We ran LAK with a full core hole on r2SCAN geometries on an O atom (neighbours In at 2.07 Å (which has 5 O), Zn at 2.13 Å (5 O), In at 2.22 Å (5 O), In at 2.27 Å (5 O)) in amorphous InGaZnO4 of low density (4.75 g/cm³) (defect-free, quenched sample 1, 1 eV broadening, energy scale calibrated to ZnO's measured peak) (remark: such values missed their lab check; a learned potential made the glass) and found that its O K-edge XANES onset energy at σ = 0.25 Mb is 531.02 eV, its intensity-weighted mean energy of the O K-edge absorption (528–548 eV) is 538.22 eV, its 1st peak energy in O K-XANES (of 4 peaks) is 532.6 eV, its energy of the 2nd of 4 maxima in the oxygen K-edge X-ray absorption spectrum is 538.0 eV, its E_peak (O K-edge absorption, peak 3 of 4) is 542.8 eV and its O K-edge XAS peak position (4th of 4 peaks) is 545.5 eV.